DFT results

When (NH4)2CrF5·6H2O (P-3c1) is calculated with r2SCAN+U+rVV10, the B/G is 2.72, the longitudinal acoustic velocity is 4.92 km/s, the speed of sound (transverse waves) is 2.44 km/s, the Debye velocity is 2.74 km/s, the Debye temperature is 410 K and the glass limit of κ_lat is 1.4 W/(m·K).

When Ta2NbFe3 (#123) is calculated with r2SCAN meta-GGA, the absolute value of eQV_zz/h at the niobium nucleus is 3.78 MHz and the max. NQR freq. (Nb) is 0.630 MHz.

When Ca3ScRh8 (#160) is calculated with r2SCAN meta-GGA (remark: metallic, and in good metals electrons carry most of the heat), the B/G is 2.69, the longitudinal acoustic velocity is 5.29 km/s, the speed of sound (transverse waves) is 2.63 km/s, the Debye velocity is 2.96 km/s, the Debye temperature is 341 K and the glass limit of κ_lat is 0.88 W/(m·K).

When KMgPuBr6 (#163) is calculated with r2SCAN+U, the average atomic basin volume of potassium from Bader analysis is 23.2 Å3, the average atomic basin volume of magnesium from Bader analysis is 6.0 Å3, the average atomic basin volume of plutonium from Bader analysis is 21.7 Å3 and the average atomic basin volume of bromine from Bader analysis is 43.1 Å3.

We ran r2SCAN meta-GGA on Rh2CuGe (#123) and found that its n(Ge 4p) per atom summed over filled states is 2.7 and its E_F-referenced center of mass of the occupied Ge 4p partial DOS is -4.93 eV.

When Ca2Zn3Al4Sn (#115) is calculated with r2SCAN meta-GGA, the d_NN(Zn–Al) is 2.47 angstrom, the d_NN(Al–Sn) is 2.72 angstrom and the d_NN(Ca–Zn) is 3.21 angstrom.

When Ti5B2Te (#140) is calculated with r2SCAN meta-GGA, the calculated VBM–CBM gap is 0.00 eV.

When Ac2MgMoO6 (#2) is calculated with r2SCAN+U, the electron band mass is 2.40 m₀.

When Cr4O7 (#2) is calculated with r2SCAN+U, the plasma frequency ω_p is 0.79 eV, the √⟨v_F²⟩ is 1.04 ×10⁵ m/s, the bulk resistivity × electron mean free path is 87.4 ×10⁻¹⁶ Ω m², the ω_p,min is 0.59 eV, the highest plasma frequency ω_p in any direction is 1.07 eV and the best-axis ρλ is 54.8 ×10⁻¹⁶ Ω m².

We ran r2SCAN meta-GGA on ZrSn (Pnma) and found that its D(E_F) is 0.20 per eV per atom.

When La3Si2 (#71) is calculated with r2SCAN meta-GGA, the plasma frequency ω_p is 2.63 eV, the √⟨v_F²⟩ is 3.26 ×10⁵ m/s, the bulk resistivity × electron mean free path is 25.7 ×10⁻¹⁶ Ω m², the ω_p,min is 2.04 eV, the highest plasma frequency ω_p in any direction is 3.03 eV and the best-axis ρλ is 19.7 ×10⁻¹⁶ Ω m².

We ran r2SCAN meta-GGA on RhPt (#123) and found that its calculated band gap with SOC is 0.00 eV.

When Hf3GaCN (#164) is calculated with r2SCAN meta-GGA, the atomic volume is 14.5 Å³/atom.

We ran r2SCAN meta-GGA on CaCu6Sn2 (#123) and found that its abs. cross section per particle volume (small sphere in water, 400–700 nm) is 22 μm²/μm³ and its abs. cross section per particle volume (small sphere in water, 700–1350 nm) is 5.9 μm²/μm³.

We ran r2SCAN meta-GGA on Fe3Co2 (P4/mmm) and found that its E_f is -0.19 eV atom⁻¹.

We ran r2SCAN+SOC on Na2BeF4 (#14) and found that its valence-band spin splitting is 0.00 meV, its α (VB spin splitting) is 0.00 eV Å, its spin-splitting energy ΔE (CB) is 0.00 meV and its SOC-induced spin-splitting parameter α (conduction band) is 0.00 eV Å.